Calculated properties

Crystal, Symmetry, Case, Method, Remark, Total magnetic moment per atom [Bohr magnetons per atom]
monoclinic NbV3O8 (niobium vanadium oxide), No. 8, ferromagnetic (010) planes stacked antiferromagnetically, DFT-r2SCAN, -, 0.0
tetragonal Sr3ZrMoO7 (strontium zirconium molybdenum oxide), No. 107, -, DFT-PBE, doubtful, 0.1
cubic CaVO3, No. 221, at 3 gigapascals, DFT (LDA), doubtful, 0.1
monoclinic Mg2Mn3O5 (magnesium manganese oxide), No. 12, -, DFT-r2SCAN, -, 0.0
orthorhombic HFeO2, No. 31, "biaxial ε∥ = +0.8%, (001) plane", DFT-PBEsol, -, 0.2
tetragonal Mn-Ru-Al compound MnRu2Al, No. 139, "biaxial ε∥ = -3%, (001) plane", DFT-PBEsol, -, 0.0
tetragonal Rh-Ni-Cu compound RhNiCu, No. 107, -, AM05, -, 0.3
tetragonal Ba2MnHgS4 (barium manganese mercury sulfide), No. 123, -, revPBE, -, 0.5